DFT results

Pt2SeS (space group P42) was studied in r2SCAN, where its ΔE_mix vs. P42/m PtS and P42/m PtSe equals 31.49 meV per atom. ordered PtSe0.125S0.875 (space group #1) was studied in B3PW91 (remark: doubtful: it includes the strain energy of another functional's geometry), where its ΔE_mix vs. P42/m PtS and P42/m PtSe equals 6.470 meV per atom.